Calculated properties

With r2SCAN meta-GGA, we obtain for CuBi2CrO6 (C2/m) a lattice constant a of 9.940 Å, a b lattice parameter of 5.306 Å, a density ρ of 8.578 g/cm³, an average distance from each atom to its closest neighbor of 1.988 Å, a conventional unit-cell parameter β of 117.1 degrees and an average bond length from Bi to its 5 closest atoms of 2.353 Å.

Calculations on CsTlSiCl5Br (No. 44) (cell parameters taken from CsTlGeCl5Br) with r2SCANh yield a computed band gap of 4.03 eV.

With SCAN+rVV10, we obtain for Rb2NaCaF6 (Fm-3m) a mean atomic volume of 16.8 Å^3/atom.

With r2SCAN meta-GGA, we obtain for CsNaPH (P3m1) (at 1 GPa) a computed smallest direct gap of 1.810 eV.

With r2SCAN meta-GGA, we obtain for Ba4Po3Te (Pm-3m) an electron band mass of 0.37 m₀.

Calculations on beta-cristobalite SiO2 (I-42d) (+4.5% biaxial strain in the (110) plane, other dimensions held) with r2SCAN meta-GGA yield a total energy per atom referenced to zero strain of 16.76 meV atom⁻¹ and a half-trace of the in-plane stress tensor (compression negative) of 3.808 GPa.

Calculations on CaSnO2 (No. 59) with r2SCAN meta-GGA yield a formation energy per atom of -2.21 eV atom⁻¹.

Calculations on ZrMnZn4 (No. 216) with MACE-MPA-0 (machine-learned potential) yield a wavenumber of the lowest-lying optical phonon at the Brillouin zone centre (negative if imaginary) of 67.51 1/cm.

Calculations on CrWF6 (No. 148) with DFT (PBEsol) (remark: doubtful: the gap is so narrow that the bands may be crossed or inverted) yield a computed band gap of 0.07 eV.

With HSE06 hybrid DFT, we obtain for Ba2Cu2STeSe (No. 8) ((001) in-plane biaxial strain of +2%, no out-of-plane cell relaxation) a wavenumber of the lowest-lying optical phonon at the Brillouin zone centre (negative if imaginary) of 45.05 1/cm.

With PBEsol+SOC, we obtain for VCr3Ru4 (No. 229) a magnetic moment of 0.78 μ_B/atom.

Calculations on Ni4W (No. 87) with GAM yield a formation energy per atom of -0.01 eV atom⁻¹.